loss of one I atom from adsorbed MoO2I2 to the Mo(110) surface, leaving MoO2I* and I*, at a boron precoverage of 23.2 atoms per nm², 1.12 nm² cell / r2SCAN+rVV10//rev-vdW-DF2 (remark: the same calculation in rev-vdW-DF2 missed its lab check on clean surfaces' barriers; the path may rise further; only an estimate, as no saddle converged) / activation barrier from the adsorbed reactant 0.21 eV / energy of the transition state relative to the gas-phase reactant -1.53 eV
In-Ga-Zn oxide (amorphous, 1:3:2 metal atomic ratio), O atom (neighbours Ga at 1.83 Å (which has 4 O), Zn at 1.91 Å (4 O), In at 2.16 Å (5 O); 2.75 Å from the defect) at an O vacancy holding two H (charge +1; as two H on metals; the missing O was bonded to 1 In, 1 Ga and 2 Zn; nearest metals Ga at 1.7 Å, Zn at 1.9 Å, Zn at 2.3 Å, In at 2.8 Å and Zn at 3.5 Å) / r2SCAN (remark: a learned potential made the glass; this form is never the stable one in HSE06) / net s spin on the atom (in its PAW sphere) 0.001 electrons / net p spin on the atom (in its PAW sphere) 0.020 electrons